Compound, System, Functional, Remark, C_Q (e²qQ/h) of ⁷¹Ga [MHz], Asymmetry η_Q of the quadrupole coupling tensor
amorphous InGaZnO4 of low density (5.24 g/cm³), "Ga atom (bonded to 5 O; 2.70 Å from the defect) at interstitial H (charge -1; as H on metal; nearest metals Zn at 1.6 Å, Zn at 1.7 Å, Ga at 2.7 Å, Zn at 3.1 Å and In at 3.1 Å)", r2SCAN, such values missed their lab check; a learned potential made the glass; usually not the lowest form at this charge, 7.0, 0.79